Formula, Space group, Functional, Result
triclinic W2CoLi2O8, No. 2, hybrid DFT (HSE06), highest Co on-site moment magnitude within atom-centered spheres 2.62 μB
tetragonal URb2I2Cl4, No. 139, hybrid DFT (HSE06), highest U on-site moment magnitude within atom-centered spheres 1.86 μB
K2VSe3, P-1, hybrid DFT (HSE06), highest V on-site moment magnitude within atom-centered spheres 0.79 μB
monoclinic VInSbO6, No. 15, hybrid DFT (HSE06), highest V on-site moment magnitude within atom-centered spheres 0.80 μB